rVV10 gives S₁₀Sn₂Ti₂Zr [C2/m] a volume of 22.3 Å³ per atom.
r²SCAN gives Mg-site Bi in chalcopyrite magnesium silicon phosphide (1 out of 16) a lattice constant a of 5.778 Å, a lattice constant c of 10.08 Å, a mean distance from the doped site to its 4 nearest neighbours of 2.771 Å and a change in volume per atom of 0.788 %.
r²SCAN predicts that the neutral Ti self-interstitial in GeHf₂O₈Ti [P2] (36-atom host supercell, chemical potentials taken from the elemental phases) has a formation energy of 0.64 eV.
GGA-PBEsol predicts that Ga substituting for Sn in Sc2Pd2Sn [P4/mbm] (1 in 6) has a density of states within about 0.4 eV of the Fermi level of 0.577 states/eV per atom.